{"compound": "Mo2ReS5Te", "space_group": "Cm", "method": "HSE06+D3(BJ)", "remark": "doubtful: the cell and its end members may not have kept one structure", "energy of mixing from Mo3S5Te and Re3S5Te in the Cm structure [meV/atom]": 16.07}
{"compound": "CsPZn", "space_group": "P-6m2", "method": "LAK", "calculated band gap [eV]": 1.11}
{"compound": "AgKO2", "space_group": "C2/c", "method": "HSE06", "density [g/cm³]": 3.697, "mean distance to the nearest neighbour [Å]": 2.168, "lattice constant a [Å]": 6.811, "lattice constant b [Å]": 8.656, "lattice constant c [Å]": 5.788, "β of the conventional cell [°]": 109.6}
{"compound": "SSc4", "space_group": "R-3m", "system": "pressure: 2 GPa", "method": "MACE-MPA-0 (machine-learned potential)", "volume [Å³ per atom]": 21.9}